hexagonal HgZnS$_2$ (space group P6$_3$mc) / r²SCAN (remark: without LO-TO splitting) / highest zone-center phonon: 337 cm-1
monoclinic C$_{10}$H$_4$Br$_2$N$_4$S$_4$ (space group P2$_1$/c), P = 2 GPa / r2SCAN+D3(BJ) (remark: without LO-TO splitting) / highest zone-center phonon: 3250 cm-1
Mn2Sb3 (space group R-3c) / PET-OMat-S (machine-learned potential) (remark: without LO-TO splitting) / highest zone-center phonon: 238 cm-1
tetragonal LiTiPt$_2$ (space group P4/mmm) / GGA-PBEsol (remark: without LO-TO splitting) / highest zone-center phonon: 500 cm-1
cubic Sr$_4$Te$_3$S (space group Pm-3m), +1% [001] uniaxial strain / GGA-PBEsol (remark: without LO-TO splitting) / highest zone-center phonon: 149 cm-1
PaAsSe (space group P4/nmm) / r²SCAN (remark: doubtful; without LO-TO splitting) / highest zone-center phonon: 200 cm-1
orthorhombic Mn$_2$FePb$_3$ (space group Cmmm) / PET-OMat-S (machine-learned potential) (remark: without LO-TO splitting) / highest zone-center phonon: 220 cm-1
tetragonal Zn$_4$NiMnGa$_2$ (space group P4/mmm) / GGA-PBEsol (remark: not the ground state; without LO-TO splitting) / highest zone-center phonon: 227 cm-1